Computed values

## AlN in P63mc, hexagonal, ordered substitutional alloy with Sb occupying 1/8 of the N sites, wurtzite phase, neutral Al8N7Sb cell with P3m1 symmetry, sheared on the (10-10) plane in the [-12-10] direction, all other stresses relaxed to zero
r2SCAN results
remark: not checked against measurements; earlier instabilities weren't tested
ideal shear strength τ_max (first peak of true stress vs. strain): 9.75 GPa
γ_eng at τ_peak: 19.2 %
relative change in theoretical shear strength compared with the undoped material: -51.0 %

## monoclinic HfO2, Lu_Hf-C_O, charge 0, spin 1/2, on the O site with 3 Hf at a mean 2.08 Å, about C1 symmetry, nucleus: O with 3 Hf at 2.05 to 2.09 Å, 2.76 Å from the atom with the most spin
r2SCAN on HSE06 geometries results
electric quadrupole interaction constant eQV_zz/h of O-17: -0.77 MHz
integrated spin magnetization in the atom's Voronoi volume: 0.030 electrons

## non-crystalline In–Ga–Zn oxide with [In]:[Ga]:[Zn] = 3:2:1, 13 O atoms (those within 4 Å of the defect) at an O vacancy holding one H (charge +1; as H on metal; the missing O was bonded to 1 In, 1 Ga and 2 Zn; nearest metals Ga at 1.9 Å, Zn at 2.3 Å, In at 2.5 Å, Zn at 2.6 Å and Ga at 3.2 Å)
r2SCAN results
remark: not checked against measurements; a learned potential made the glass; includes a lasting rearrangement of the glass; without the cell's charged background, about 0.2 eV higher per unit of positive charge
mean O 1s binding energy shift in the initial-state approximation, relative to the same atoms without the defect: 0.17 eV

## W-site Mo at the commensurate tetragonal WSi2(110)/TiN(111) heterointerface, Ti-terminated on the TiN side, 1 solute per 0.71 nm², 4:9 surface unit cell match, twist angle 0.2°, TiN strain 1.2% and 0.4%
r2SCAN results
remark: this method missed its lab check; an idealized interface, with no sites tried inside the TiN; the conductor would break within itself first
ΔW_sep per solute atom (Rice-Wang), solute on the TiN fracture surface, negative for embrittlement: 3.51 eV
segregation-induced change in W_sep per unit area (solute staying on the TiN fracture surface): 0.79 J m⁻²